| Compound | Space group | Case | Method | Result |
|---|---|---|---|---|
| Rb2BaCaBr6 | Fm-3m | - | r2SCAN+rVV10 | net magnetic moment μ 0.0 Bohr magnetons per atom |
| RbLi3Br4 | P63mc | - | r2SCAN+rVV10 | net magnetic moment μ 0.0 Bohr magnetons per atom |
| cubic InVF₃ | Pm3̄m | element: V | r2SCAN+U (U by linear response) | r2SCAN bandgap with only the r2SCAN-derived Hubbard U 3.23 eV |
| orthorhombic YSc₂Si₂ | Pmc2₁ | - | DFT (r2SCAN) | formation enthalpy -0.8 eV/atom |